Simulation summary

FeNi (Pm-3m, cubic) was studied in PBE (remark: doubtful: it includes the strain energy of another functional's geometry), where its ΔH_mix from the Im-3m end members Fe and Ni equals 32.69 meV atom⁻¹.